formula & space group & system & theory & formation enthalpy [eV/atom] \\
\hline
MgInO2 & P3 & - & r2SCAN & -2.2 \\
Cu1 Ni1 V2 & Pm & - & r2SCAN & -0.1 \\
Mg3Ti2VN6 & C2/m & - & r2SCAN & -1.4 \\
Al15 Cu4 Ga1 La5 & I4 & - & r2SCAN & -0.5 \\
CuZrO₃ (copper zirconate) & Pc & - & r2SCAN & -2.5 \\
Ni2 Pd11 Sn3 & P4/mmm & - & PBEsol & -0.4 \\
F7 Fe1 Zr1 & P4₂/n & - & r2SCAN+U+rVV10 & -3.4 \\
Au1 Mn1 Nb1 Si1 Sn1 & P2₁/m & - & r2SCAN & -0.2 \\
RbNdTa2O6 & P4/mmm & no spin & r2SCAN & -2.9 \\
C1 Mg1 & P2₁/m & - & r2SCAN+rVV10 & 0.0 \\
Al3 Ge3 Ni1 & R3̄m & - & r2SCAN & -0.2 \\
Ba1 Cu3 Nb1 O5 & P1̄ & - & r2SCAN & -1.9 \\